Computed values

Compound, Symmetry, Method, Result
ZnSn₂Cl₆, "P2₁/c, No. 14", hybrid DFT (HSE06), computed smallest direct gap 4.20 eV
SrLaNi₂O₆, "R32, No. 155", DFT (r2SCAN), maximum on-site magnetic moment 0.65 Bohr magnetons; μ0M 0.11 T; absolute DOS spin polarization at EF 98 %; min(E_non-FM) − EFM 29 meV per magnetic atom